* WS3 (space group Pm-3m): optB88-vdW (remark: doubtful: it includes the strain energy of another functional's geometry) ΔE relative to P6/mmm 35.12 meV per atom
* Cd₂Bi (space group Fmmm): PBEsol (remark: doubtful: it includes the strain energy of another functional's geometry) ΔE relative to P6/mmm -39.10 meV per atom
* cubic tungstia: LAK ΔE relative to P6/mmm -11.06 meV per atom
* titanium (space group R3̄m): CHGNet 0.3.0 (machine-learned potential) ΔE relative to P6/mmm -31.81 meV per atom
* quicksilver (space group I4/mmm): PBEsol (remark: doubtful: it includes the strain energy of another functional's geometry) ΔE relative to P6/mmm -1.06 meV per atom